Calculated properties

When the (0 1 0) face of BiMnCuSe₃ in P2₁/m (5.9 Å film) is calculated with r2SCAN+rVV10 (remark: not the ground state), the net magnetization is 0.6 μ_B/atom.

We ran GGA-PBEsol on Sn₂CuZnO₆ in R3 and found that its net magnetization is 0.1 μ_B/atom.

When the (101̄0) face of Ni₂Fe in P6̄2m (11.7 Å film) is calculated with HSE06 (remark: doubtful: the cells may be in different spin or electronic states, so their differences needn't come from the stated change), the net magnetization is 1.6 μ_B/atom.

We ran LDA on CrMgCs₂H₆ in P3̄m1 and found that its net magnetization is 0.2 μ_B/atom.